[revTPSS] SrYSb (I4/mmm): density of states N(E) averaged over approximately E_F ± 0.4 eV = 1.030 states/eV per atom
[DFT-HSE06] La5Si3O (Fmmm): density of states N(E) averaged over approximately E_F ± 0.4 eV = 0.632 states/eV per atom
[MS1] NbV3O10 (Pm): hole effective mass (harmonic mean over directions) = 3.004 m0
[DFT-PBEsol] MnRh6Cd5 (Cmmm): magnetic moment per atom = 0.3 μ_B/atom
[N12] Sn2GeSi (Pm): calculated energy gap = 0.0 eV
[DFT-PBEsol] LaY4Al2 (R-3m): atomic volume = 27 Å^3/atom
[DFT-PBEsol] Au2Cu (I4/mmm), (001) slab, 11.0 Å slab: γ_surf = 1.0 J m-2
[DFT-PBEsol] MgRu6As4 (P-6m2), Fe substituting for Ru (4-fold site), 1 in 18: energy of substitution = 0.2 eV
[WC] CsPdO6I (P312), Cs_i^× center, 27-atom cell, chemical potentials of the pure elements (remark: doubtful): formation enthalpy = -2.0 eV
[DFT-HSE06] Mg9AlPd4Cu2 (Cm), intermediate pair configuration (remark: doubtful: it includes the strain energy of another functional's geometry): pair interaction energy E_int (negative values indicate attraction) = 0.009 eV
[DFT-PBEsol] BaSrSn2F12 (R-3m): bulk modulus B = 57 GPa
[DFT-r2SCAN] Ag2ClBr (Fmm2): E_form = -0.5 eV atom⁻¹
[DFT-r2SCAN] RbAgS3, (001)-oriented film, ca. 10 Å thick, in the ordered crystal's own setting, outermost S sites occupied by Se: ionization potential (IP) = 4.8 eV
[PET-MAD-S 1.6 (machine-learned potential)] SnGeSi4 (I-4m2), neutral Ge-on-Si antisite (next to 2 Ge and 2 Si), 30-atom cell, from the pure elements: formation enthalpy = 0.0 eV
[HISS] Y6PtIn2 (P-62m), neutral O interstitial, 27-atom cell: density of states N(E) averaged over approximately E_F ± 0.4 eV = 0.776 states/eV per atom
[DFT (LDA)] WRh8, (110)-oriented film, thickness ≈ 11 Å, indexed as {100} in the underlying cubic cell, Pt substituted for the outermost Rh: vacuum work function = 5.6 eV
[PBEsol+DMFT] BaMnP (P4/nmm), (100) slab, 5.7 Å slab: largest persistent d-electron local moment in the paramagnet = 2.589 μB, largest instantaneous d-shell magnetic moment = 2.964 μB
[PBEsol+D3(BJ)] gamma-InSe (remark: doubtful: it includes the strain energy of another functional's geometry): E_form = -0.4 eV atom⁻¹ [experiment: formation enthalpy = -118 kJ/mol (rhombohedral, 298 K)]
[DFT-PBEsol] TaNb3Ga2 (Amm2): E_form = -0.2 eV atom⁻¹
[DFT-r2SCAN] Ba3Sn2O7 (I4/mmm), Nb_Sn center, on 1 of 4 sublattice sites: lattice parameter a = 4.164 Å, unit cell dimension c = 21.48 Å, mean dopant–neighbour distance over the 6 closest atoms = 2.059 Å, relative variation of the volume per atom = 0.361 %
[DFT (LDA)] MnRh2S4 (I41/amd): highest spin moment of any atom = 4.071 μB
[DFT-PBEsol] ScAgGe (P-6m2), (11-20) slab, 10.8 Å slab: density of states N(E) averaged over approximately E_F ± 0.2 eV = 0.637 states/eV per atom
[HISS] Pb3Sn2S4Se (I4mm), (100) surface, 8.3 Å film: CBM depth below vacuum = 3.3 eV
[DFT (LDA)] MgSn2Sb2 (Cmc2_1) (remark: doubtful): density of states N(E) averaged over approximately E_F ± 0.2 eV = 0.196 states/eV per atom